Ti₂Pt₂InBi (I4̄2d), (110) face, 8.8 Å thick layer by r²SCAN → work function φ 4.12 eV
Ti3SnC (Pm-3m) by vdW-DF-cx → mean atomic volume 15.0 Å3/atom
LiO₃ (Imm2), (100) face, 6.8 Å thick layer by GGA-PBEsol → work function φ 4.98 eV
LaCuS₂ (R3̄m) by PBEsol0 → computed band gap 3.99 eV
Y6N5F (C2/m), (010) surface, 5.2 Å film by HSE12s (remark: doubtful: it includes the strain energy of another functional's geometry) → surface formation energy 3.05 J m-2
PtPd₅ (C2/m) by HSE → computed band gap 0.00 eV
Y₄HfN₅ (I4/m), (110) face, 5.3 Å thick layer by DFT-LDA (remark: doubtful) → work function φ 1.46 eV
NbCr₂Se₅S (Cm) by r2SCAN+rVV10 → density of states within about 0.4 eV of the Fermi energy 0.356 states/eV per atom, spin polarisation of the electronic states near the Fermi level 43.65 %, largest atomic spin magnetic moment 2.950 μB, alloy formation enthalpy from the C2/m parent compounds NbCr₂Se₆ and NbCr₂S₆ -4.217 meV per atom
Sc₃Ir₂Co (P3̄m1) by DFT-LDA → density of states within about 0.4 eV of the Fermi energy 0.400 states/eV per atom, largest atomic spin magnetic moment 0.018 μB
TaNb2Ge2 (P4/mbm), (100) surface, 10.2 Å film by r²SCAN → density of states within about 0.2 eV of the Fermi energy 0.514 states/eV per atom
K₃TeH (Pm3̄m), Bi_Te defect, 1 in every 8 substituted by r²SCAN → cell spin magnetic moment 1 μB
MnAu₅Al (P4/mmm) by TASK → density of states within about 0.4 eV of the Fermi energy 0.276 states/eV per atom, spin polarisation of the electronic states near the Fermi level -3.18 %, largest atomic spin magnetic moment 4.463 μB
TiCo₆Si₆ (P6/mmm) by HSE → magnetic moment 0.09 μB/atom
Hf2TiPtS8 (P2/m) by r2SCAN+D3(BJ) → directionally averaged hole effective mass (harmonic mean) 0.862 m₀, median photon energy of the optical transitions 3.354 eV
Sc3AlAs4S16 (I-4) by r2SCAN+D3(BJ)-ATM → electron effective mass m* 0.81 m₀
Ba₂GaAl (R3m), Cd_Ga defect, 1 in every 7 substituted by rev-vdW-DF2 → density of states within about 0.4 eV of the Fermi energy 0.889 states/eV per atom
Ga6PAs2Sb3 (P1), neutral Ga vacancy (site 6 of 6), 24-atom cell by r²SCAN → average outward relaxation of the first-neighbor shell around the defect -0.205 Å, greatest distance moved by any host atom 0.510 Å
HfTiNi2Si2 (Pmn21), neutral Ni vacancy (12-fold site), 24-atom cell, from the pure elements by r²SCAN → E_form 2.38 eV
Sr₂AlNbO₆ (Fm3̄m), Hg_Al defect, 1 in every 4 substituted by DD-RSH-CAM → computed energy gap between occupied and unoccupied states 0.000 eV
InAg6Ga (P4/mmm) by GGA-PBEsol → mean atomic volume 17.1 Å3/atom
In₄GaP₃Sb₂ (I4̄m2), Sb_P× defect (next to 4 In), 30-atom supercell, elemental reference states by GGA-PBEsol → E_form 0.30 eV
Mg₄Sc₃Ag (P4/mmm), (110) face, 12.3 Å thick layer by SOGGA → density of states within about 0.2 eV of the Fermi energy 1.035 states/eV per atom
Pu₂BiSb (P4/mmm) by HSEsol → density of states within about 0.4 eV of the Fermi energy 0.656 states/eV per atom, spin polarisation of the electronic states near the Fermi level 81.40 %, largest atomic spin magnetic moment 5.011 μB
Au₄Zn₃In (Pmma) by GGA-PBEsol (remark: doubtful: the k-mesh, or the interpolation on it, may be too coarse) → a-axis length 8.701 Å, lattice parameter b 6.796 Å, lattice constant c 4.423 Å
Y₆SiTe₃S₂ (C2/m) by r2SCAN+SOC → density of states within about 0.4 eV of the Fermi energy 0.363 states/eV per atom
MnCo₂Ni₂Pt₃ (Cm) by GGA-PBEsol → magnetic moment 1.21 μB/atom
MoPt2-type WPt₂, Sb_W defect, 1 in every 9 substituted by r2SCAN+SOC → density of states within about 0.4 eV of the Fermi energy 0.495 states/eV per atom
Au₄Ag₄Sn (I4/mmm) by OFR2 (remark: doubtful: it includes the strain energy of another functional's geometry) → ΔEf -0.05 eV/atom
CaYCu₂Ga₄ (Amm2), (110) face, 8.9 Å thick layer by r²SCAN → work function φ 3.29 eV
Pt₂NiAgCu₈ (P2/m), V_Cu× defect (site 5 of 5), supercell size: 24 atoms by r²SCAN → density of states within about 0.4 eV of the Fermi energy 0.555 states/eV per atom
TaTi₃C₄ (Pm3̄m), V_C× defect (next to 6 Ti), supercell size: 32 atoms by HISS → density of states within about 0.4 eV of the Fermi energy 0.190 states/eV per atom
Rh₂Pd₃ (R3̄m) by PET-OMat-S (machine-learned potential) → bulk modulus 184 GPa